Relaxed structures from a DFT study of Ga on In's site at the In core of the 30° Shockley partial in InP (F-43m)

They can include metastable forms and reference structures, such as a clean host or a free molecule. Learned potentials proposed many of the starting structures, and made any amorphous part.

The defect in the dipole's cell (GaIn287P288), relaxed in r2SCAN:
576
Lattice="22.3452 -20.4671 0.9988 21.172 20.4671 -0.9253 0 0 16.707" pbc="T T T"
P 13.006 9.794 -0.405
In 27.55 7.216 -0.256
P 27.514 9.773 -0.256
In 15.433 10.642 -0.277
In 29.91 10.637 -0.339
P 15.461 13.206 -0.255
P 17.895 6.39 -0.226
P 25.143 6.373 -0.195
In 20.315 7.228 -0.191
P 20.284 9.784 -0.205
In 22.698 10.629 -0.201
P 22.698 13.185 -0.16
In 17.888 14.048 -0.172
In 25.105 14.035 -0.196
In 25.219 3.818 -0.136
P 17.96 16.605 -0.078
P 25.129 16.591 -0.111
In 20.383 17.472 -0.055
In 15.86 0.443 0.036
In 22.944 0.413 0.024
P 13.523 -0.481 0.142
In 28.008 -2.972 0.231
In 13.549 -3.037 0.296
P 30.532 -7.222 0.39
P 32.98 -3.731 0.361
In 11.177 -6.571 0.487
In 32.95 -6.311 0.48
P 11.227 -4.054 0.497
P 8.738 -7.287 0.623
In 6.346 -3.008 0.742
In 35.418 -2.922 0.853
P 6.392 -0.444 0.876
In 4.057 0.469 0.998
P 42.943 -0.435 1.099
In 40.542 0.425 1.16
P 4.407 3.004 1.25
P 35.622 -0.395 1.294
In 6.858 3.835 1.309
P 6.922 6.391 1.423
In 35.924 3.884 1.521
P 9.976 -0.639 1.636
P 35.969 6.436 1.56
In 9.36 7.21 1.618
P 11.893 2.922 1.72
P 33.521 3.121 1.685
In 31.156 7.263 1.689
P 31.135 9.814 1.726
In 11.794 10.678 1.664
In 14.303 3.828 1.846
P 14.244 6.386 1.764
P 28.766 6.38 1.823
P 16.651 9.793 1.823
In 26.312 10.624 1.84
In 28.834 3.819 1.88
P 21.525 6.377 1.905
In 16.669 7.234 1.851
In 23.937 7.222 1.894
P 23.904 9.779 1.884
In 19.073 10.636 1.881
P 19.089 13.195 1.92
P 26.305 13.181 1.878
In 21.504 14.047 1.937
P 31.268 -0.453 1.969
P 19.184 2.977 1.955
P 26.433 2.968 1.952
In 21.598 3.822 1.969
P 21.562 16.605 2.031
In 23.974 17.469 2.003
P 24.19 -0.439 2.104
In 12.245 0.411 2.145
In 19.35 0.427 2.135
In 26.597 0.414 2.058
P 16.948 -0.427 2.187
P 19.523 -17.483 2.299
In 21.931 -16.62 2.252
P 22.004 -14.062 2.337
In 24.419 -13.21 2.343
In 21.998 -6.391 2.34
P 21.933 -3.835 2.263
In 17.103 -2.981 2.301
In 24.348 -2.991 2.268
In 33.511 0.656 2.338
In 17.199 -13.194 2.4
P 24.445 -10.651 2.374
P 17.203 -10.639 2.429
In 19.611 -9.794 2.378
In 26.866 -9.805 2.418
P 19.586 -7.237 2.36
P 26.858 -7.246 2.385
In 14.753 -6.408 2.45
P 14.709 -3.85 2.411
P 29.237 -3.837 2.354
In 31.657 -2.949 2.388
In 29.28 -6.393 2.46
In 9.963 -3.105 2.48
P 31.727 -10.682 2.561
In 12.376 -9.826 2.567
P 12.358 -7.275 2.611
P 34.162 -7.213 2.597
In 7.534 -6.44 2.72
In 36.597 -6.395 2.829
P 7.56 -3.887 2.78
In 7.823 0.429 2.807
P 36.657 -3.837 2.924
In 39.103 -3.006 3.021
P 2.965 -0.437 3.103
P 39.368 -0.458 3.244
In 0.572 0.436 3.162
In 36.979 0.375 3.362
P 8.135 2.93 3.381
P 37.096 2.96 3.575
In 10.592 3.727 3.747
P 10.584 6.311 3.729
In 34.775 7.266 3.666
In 32.381 3.982 3.803
P 32.347 6.51 3.794
In 13.001 7.217 3.835
P 13.005 9.79 3.772
In 29.931 10.644 3.828
In 27.561 7.231 3.914
P 27.527 9.788 3.917
In 15.43 10.641 3.904
P 15.453 13.204 3.932
P 15.527 2.971 3.971
P 30.037 2.964 3.96
In 17.954 3.82 4.027
In 25.223 3.819 4.035
P 17.887 6.378 3.952
P 25.155 6.377 3.977
In 20.308 7.224 3.987
P 20.285 9.783 3.97
In 22.7 10.634 3.975
P 22.713 13.194 4.014
In 17.878 14.045 4.013
In 25.123 14.051 3.98
In 30.125 0.385 4.099
P 22.819 2.97 4.063
P 17.94 16.602 4.118
P 25.189 16.614 4.063
In 20.361 17.466 4.13
P 27.735 -0.453 4.194
P 20.59 -0.436 4.207
In 15.662 0.426 4.238
In 22.987 0.418 4.186
P 23.127 -17.474 4.339
In 25.548 -16.612 4.344
In 20.723 -2.988 4.346
In 18.315 -16.629 4.399
P 25.627 -14.055 4.436
In 20.796 -13.209 4.432
P 23.209 -7.243 4.437
P 18.321 -3.84 4.381
P 25.566 -3.846 4.377
In 27.987 -2.995 4.417
P 13.223 -0.436 4.371
P 18.389 -14.066 4.476
In 28.052 -13.208 4.503
P 20.813 -10.649 4.465
P 28.091 -10.646 4.518
In 16.002 -9.8 4.528
In 23.227 -9.8 4.459
P 15.977 -7.248 4.521
In 18.38 -6.394 4.451
In 25.629 -6.402 4.463
P 32.99 -3.728 4.54
In 13.477 -2.988 4.478
P 13.603 -10.657 4.624
In 30.519 -9.794 4.63
P 30.534 -7.222 4.568
In 11.115 -6.364 4.672
In 32.953 -6.31 4.658
P 11.059 -3.771 4.691
P 8.735 -7.266 4.796
In 6.433 -3 4.91
In 35.455 -2.967 5.025
P 6.733 -0.44 5
In 4.286 0.427 5.139
In 33.593 0.651 5.135
P 42.875 -0.442 5.298
In 40.484 0.428 5.382
P 4.443 2.982 5.415
P 35.838 -0.471 5.497
In 6.882 3.817 5.466
P 6.932 6.379 5.586
In 35.951 3.894 5.681
P 35.978 6.443 5.743
In 9.364 7.208 5.787
In 11.794 10.678 5.84
P 11.841 2.887 5.927
P 33.564 3.102 5.863
P 14.23 6.362 5.946
In 31.144 7.288 5.904
P 31.13 9.833 5.914
In 14.274 3.797 6.034
In 28.818 3.828 6.028
P 28.759 6.388 5.999
In 16.657 7.221 6.028
P 16.647 9.782 6
In 26.312 10.618 6.015
P 19.192 2.976 6.127
P 26.421 2.968 6.13
In 21.605 3.821 6.143
P 21.528 6.376 6.078
In 23.941 7.219 6.065
P 23.904 9.775 6.059
In 19.07 10.629 6.057
P 19.092 13.188 6.094
P 26.299 13.173 6.059
In 21.507 14.045 6.109
P 31.468 -0.383 6.179
P 21.571 16.604 6.197
In 23.981 17.478 6.161
P 16.972 -0.436 6.283
P 24.155 -0.445 6.303
In 19.369 0.426 6.269
In 26.548 0.414 6.274
In 21.919 -16.616 6.433
P 19.509 -17.48 6.48
P 21.999 -14.058 6.516
In 24.413 -13.2 6.522
P 19.582 -7.237 6.545
In 21.994 -6.394 6.522
P 14.711 -3.857 6.537
P 21.927 -3.839 6.45
P 29.26 -3.816 6.528
In 17.104 -2.988 6.457
In 24.34 -2.995 6.452
In 17.207 -13.19 6.577
P 17.204 -10.636 6.614
P 24.446 -10.642 6.55
In 19.612 -9.793 6.559
In 26.868 -9.797 6.598
P 26.866 -7.237 6.562
In 14.759 -6.413 6.607
In 29.29 -6.378 6.636
In 31.682 -2.907 6.567
In 12.103 0.402 6.566
P 31.729 -10.685 6.736
In 12.376 -9.828 6.704
P 12.361 -7.278 6.7
P 34.16 -7.216 6.776
In 7.529 -6.458 6.906
In 9.927 -3.105 6.919
In 36.592 -6.396 7.021
P 7.529 -3.909 6.999
P 36.64 -3.839 7.136
In 39.079 -2.99 7.212
P 2.999 -0.427 7.195
In 7.68 0.447 7.233
In 0.6 0.436 7.286
P 39.293 -0.437 7.472
In 36.896 0.456 7.63
P 8.09 2.966 7.583
P 9.931 -0.63 7.744
P 37.095 3.01 7.768
In 34.762 7.278 7.843
In 10.561 3.746 7.944
P 10.575 6.325 7.909
P 13.006 9.793 7.948
In 32.371 3.888 7.964
P 32.357 6.445 7.965
In 12.997 7.22 8.012
In 29.911 10.635 8.015
P 15.556 2.976 8.144
P 30 3 8.129
P 17.895 6.39 8.127
In 27.551 7.217 8.096
P 20.285 9.783 8.147
P 27.514 9.773 8.097
In 15.433 10.639 8.082
P 15.463 13.201 8.111
In 30.194 0.454 8.218
P 22.813 2.966 8.244
In 17.97 3.838 8.198
In 25.22 3.816 8.216
P 25.144 6.372 8.157
In 20.315 7.228 8.161
In 22.699 10.628 8.151
P 22.699 13.185 8.192
In 17.888 14.046 8.185
In 25.106 14.034 8.156
P 25.13 16.59 8.242
P 27.797 -0.434 8.347
P 17.96 16.604 8.281
In 20.384 17.471 8.302
P 20.54 -0.432 8.395
In 15.861 0.442 8.389
In 22.947 0.413 8.379
P 23.137 -17.475 8.505
In 25.559 -16.615 8.503
In 20.705 -2.984 8.525
P 13.523 -0.48 8.495
In 18.326 -16.62 8.587
P 25.631 -14.057 8.602
In 20.799 -13.206 8.613
P 20.819 -10.647 8.642
In 23.232 -9.798 8.638
P 23.216 -7.24 8.614
In 18.365 -6.39 8.631
In 25.635 -6.394 8.638
P 18.297 -3.832 8.562
P 25.578 -3.838 8.552
In 13.55 -3.036 8.65
In 27.998 -2.98 8.586
P 18.393 -14.059 8.656
In 28.059 -13.221 8.67
P 28.092 -10.656 8.693
In 15.986 -9.796 8.707
P 15.956 -7.238 8.703
P 30.529 -7.228 8.745
P 32.974 -3.739 8.72
P 13.575 -10.631 8.802
In 30.517 -9.801 8.805
In 11.178 -6.571 8.841
In 32.948 -6.317 8.836
P 11.228 -4.054 8.851
P 8.739 -7.289 8.976
In 6.347 -3.009 9.094
In 35.41 -2.915 9.213
P 6.393 -0.444 9.229
In 4.058 0.469 9.351
P 42.947 -0.437 9.463
In 40.546 0.422 9.536
P 4.407 3.004 9.603
P 35.586 -0.384 9.662
In 6.859 3.835 9.662
P 6.922 6.391 9.777
In 35.923 3.885 9.879
P 35.969 6.437 9.914
P 9.976 -0.639 9.988
In 9.36 7.209 9.972
In 11.796 10.677 10.018
P 11.893 2.922 10.073
P 33.525 3.11 10.057
P 14.244 6.385 10.118
In 31.152 7.273 10.062
P 31.133 9.822 10.088
In 14.303 3.828 10.199
In 28.824 3.827 10.238
P 28.763 6.387 10.18
In 16.669 7.232 10.206
In 23.937 7.222 10.246
P 16.653 9.79 10.179
P 23.904 9.779 10.237
In 19.075 10.634 10.235
In 26.313 10.625 10.192
P 26.306 13.181 10.23
P 31.272 -0.451 10.347
P 19.184 2.976 10.308
P 26.427 2.968 10.31
In 21.598 3.822 10.322
P 21.525 6.377 10.257
P 19.092 13.193 10.275
In 21.507 14.045 10.291
In 26.591 0.415 10.43
P 21.566 16.603 10.385
In 23.977 17.468 10.357
P 16.948 -0.427 10.54
P 24.186 -0.44 10.466
In 12.245 0.411 10.498
In 19.349 0.427 10.488
In 21.934 -16.62 10.607
P 21.932 -3.836 10.618
In 24.346 -2.991 10.625
P 19.528 -17.485 10.656
P 22.004 -14.062 10.692
In 24.42 -13.21 10.698
P 24.445 -10.651 10.728
In 19.61 -9.794 10.732
P 19.585 -7.237 10.714
P 26.856 -7.247 10.739
In 21.997 -6.391 10.695
P 29.231 -3.839 10.708
In 17.103 -2.981 10.655
In 31.649 -2.95 10.744
In 17.199 -13.194 10.753
P 17.202 -10.639 10.782
In 26.865 -9.806 10.772
In 14.753 -6.407 10.804
In 29.278 -6.395 10.812
P 14.709 -3.849 10.765
In 9.963 -3.105 10.833
In 33.495 0.664 10.799
P 31.728 -10.682 10.916
In 12.376 -9.824 10.923
P 12.358 -7.273 10.966
P 34.164 -7.215 10.952
In 7.534 -6.439 11.072
P 7.56 -3.887 11.133
In 36.594 -6.383 11.188
In 7.825 0.429 11.159
P 36.647 -3.821 11.289
In 39.098 -3.007 11.377
P 2.971 -0.438 11.458
In 0.58 0.436 11.52
P 39.34 -0.457 11.611
In 36.946 0.378 11.731
P 8.135 2.93 11.734
P 37.105 2.959 11.924
In 34.774 7.263 12.02
In 10.593 3.727 12.101
P 10.585 6.312 12.083
P 13.006 9.791 12.126
In 32.383 3.97 12.167
P 32.349 6.499 12.158
In 13.002 7.217 12.188
In 29.927 10.651 12.186
P 15.526 2.971 12.325
P 30.031 2.973 12.313
P 17.887 6.377 12.306
P 25.152 6.379 12.332
In 20.308 7.223 12.341
In 27.556 7.236 12.27
P 20.287 9.781 12.324
P 27.524 9.792 12.273
In 15.43 10.643 12.257
In 22.701 10.633 12.329
P 15.455 13.207 12.283
In 25.125 14.05 12.333
P 22.816 2.97 12.417
In 17.954 3.819 12.381
In 25.219 3.822 12.39
P 22.715 13.193 12.368
In 17.881 14.044 12.365
P 25.191 16.613 12.417
In 22.981 0.419 12.543
In 30.144 0.398 12.471
P 17.944 16.601 12.468
In 20.363 17.465 12.482
P 20.586 -0.437 12.562
P 27.752 -0.445 12.56
In 15.662 0.426 12.591
P 23.13 -17.473 12.694
In 25.55 -16.611 12.698
P 18.32 -3.841 12.736
P 25.57 -3.842 12.733
In 20.722 -2.989 12.701
P 13.222 -0.436 12.725
In 18.321 -16.627 12.753
P 18.388 -14.065 12.829
P 25.629 -14.054 12.791
In 20.796 -13.208 12.787
P 20.813 -10.648 12.819
In 23.228 -9.799 12.813
P 23.211 -7.241 12.791
In 18.379 -6.396 12.805
In 25.631 -6.398 12.818
In 13.476 -2.987 12.832
In 27.991 -2.988 12.773
In 28.053 -13.207 12.857
P 28.092 -10.644 12.872
In 16.001 -9.803 12.882
P 15.976 -7.25 12.875
P 30.533 -7.219 12.92
P 32.985 -3.734 12.885
P 13.602 -10.66 12.978
In 30.519 -9.792 12.984
In 11.115 -6.363 13.027
In 32.953 -6.313 13.011
P 11.059 -3.77 13.045
P 8.734 -7.261 13.152
In 6.434 -3 13.263
In 35.424 -2.918 13.373
P 6.737 -0.44 13.354
In 4.291 0.428 13.493
Ga 33.579 0.682 13.474
P 42.875 -0.442 13.649
In 40.485 0.431 13.731
P 35.668 -0.386 13.838
P 4.445 2.983 13.769
In 6.884 3.818 13.819
P 6.934 6.381 13.94
In 35.934 3.86 14.024
P 35.965 6.415 14.094
In 9.365 7.21 14.141
P 33.567 2.971 14.179
In 11.796 10.68 14.193
P 11.841 2.888 14.281
P 14.23 6.362 14.3
In 31.142 7.29 14.258
P 31.129 9.834 14.268
In 14.274 3.797 14.388
In 28.814 3.832 14.381
P 21.527 6.376 14.433
P 28.756 6.391 14.353
In 16.657 7.22 14.381
In 23.939 7.22 14.42
P 16.648 9.782 14.351
P 23.902 9.776 14.414
In 19.071 10.628 14.41
In 26.311 10.619 14.37
P 19.094 13.187 14.447
P 26.299 13.174 14.414
P 31.601 -0.318 14.489
P 19.191 2.976 14.482
P 26.418 2.97 14.483
In 21.603 3.821 14.498
In 21.509 14.045 14.462
P 21.573 16.603 14.55
In 23.982 17.478 14.514
P 16.97 -0.436 14.637
In 19.365 0.426 14.623
In 26.546 0.416 14.628
P 24.154 -0.445 14.657
P 19.513 -17.478 14.834
In 21.922 -16.614 14.787
P 21.927 -3.84 14.804
In 17.103 -2.989 14.811
In 24.341 -2.995 14.806
P 22.001 -14.055 14.869
In 17.194 -13.204 14.93
In 24.416 -13.195 14.876
P 24.451 -10.636 14.904
In 19.607 -9.798 14.913
P 19.581 -7.241 14.898
P 26.878 -7.224 14.916
In 21.993 -6.395 14.876
P 14.71 -3.858 14.891
P 29.286 -3.786 14.88
In 31.712 -2.861 14.907
In 12.103 0.403 14.92
P 17.199 -10.647 14.967
In 26.874 -9.787 14.952
In 14.759 -6.414 14.961
In 29.304 -6.356 14.988
P 31.73 -10.682 15.089
In 12.376 -9.829 15.058
P 12.36 -7.279 15.054
P 34.162 -7.212 15.128
In 7.528 -6.455 15.261
In 9.927 -3.104 15.274
In 36.591 -6.378 15.363
P 7.528 -3.907 15.354
P 36.636 -3.815 15.466
P 3.001 -0.427 15.546
In 39.082 -2.987 15.559
In 0.604 0.437 15.635
In 7.681 0.447 15.587
P 39.27 -0.433 15.805
In 36.867 0.456 15.942
P 8.091 2.966 15.937
P 9.932 -0.629 16.099
P 37.091 3.008 16.116
In 34.761 7.271 16.193
In 10.561 3.747 16.298
In 32.388 3.853 16.271
P 10.576 6.326 16.262
P 32.363 6.418 16.3
In 12.997 7.221 16.365
In 30.232 0.454 16.526
P 15.556 2.977 16.498
P 30.007 2.998 16.472
P 22.813 2.967 16.598
In 17.969 3.838 16.552
P 20.538 -0.432 16.748
P 27.823 -0.427 16.683
P 23.138 -17.474 16.859
In 18.322 -16.619 16.937
In 25.56 -16.613 16.856
P 18.296 -3.834 16.915
P 25.587 -3.833 16.905
In 20.704 -2.985 16.878
P 18.39 -14.059 17.009
P 25.632 -14.056 16.955
In 20.797 -13.205 16.965
In 28.061 -13.219 17.023
P 28.093 -10.653 17.045
P 20.819 -10.646 16.995
In 23.233 -9.796 16.991
P 23.22 -7.238 16.967
In 18.364 -6.391 16.984
In 25.639 -6.39 16.991
In 15.984 -9.8 17.059
P 15.956 -7.242 17.055
P 13.575 -10.638 17.154
In 30.519 -9.796 17.157
